Relaxed structures from a DFT study of the gas-phase protolysis SiH(N(CH3)2)3 + HBr → SiHBr(N(CH3)2)2 + HN(CH3)2

They can include metastable forms and fragments. Learned potentials proposed many of the starting structures.

A free molecule (1 Br, 4 C, 13 H, 2 N and 1 Si atoms, singlet), relaxed in ωB97X-D3(BJ):
21
pbc="F F F"
C 0.646 -1.615 -2.153
H 0.132 -2.567 -2.386
H 1.733 -1.812 -2.151
H 0.433 -0.902 -2.96
N 0.226 -1.081 -0.871
C 0.509 -1.977 0.24
H 0.005 -2.955 0.115
H 0.17 -1.534 1.188
H 1.595 -2.167 0.321
Si -0.823 0.237 -0.62
H -2.272 -0.061 -0.526
Br -0.645 1.572 -2.413
N -0.404 1.03 0.824
C 0.974 1.407 1.088
H 1.218 1.266 2.156
H 1.166 2.466 0.831
H 1.657 0.782 0.494
C -1.38 1.82 1.553
H -2.4 1.489 1.309
H -1.237 1.703 2.643
H -1.303 2.898 1.314

An intermediate (1 Br, 6 C, 20 H, 3 N and 1 Si atoms, singlet), relaxed in ωB97X-D3(BJ):
31
pbc="F F F"
C -1.347 1.746 1.323
H -1.119 2.623 1.944
H -1.611 2.095 0.317
H -2.182 1.179 1.761
N -0.14 0.893 1.23
C 0.38 0.526 2.564
H 1.303 -0.053 2.448
H 0.598 1.444 3.128
H -0.364 -0.078 3.104
Si -0.419 -0.533 0.104
H -1.508 -1.287 0.771
N -0.996 0.019 -1.385
C -0.1 0.557 -2.403
H -0.321 0.102 -3.385
H 0.946 0.342 -2.146
H -0.189 1.653 -2.483
C -2.405 0.222 -1.663
H -2.684 -0.245 -2.624
H -2.664 1.296 -1.726
H -3.025 -0.233 -0.875
N 1.033 -1.401 0.119
C 2.368 -0.827 0.016
H 2.816 -1.037 -0.972
H 2.351 0.267 0.138
H 3.034 -1.259 0.785
C 0.988 -2.83 -0.152
H 1.323 -3.063 -1.18
H 1.641 -3.378 0.55
H -0.035 -3.218 -0.033
Br 1.729 2.927 -0.04
H 0.598 1.551 0.762
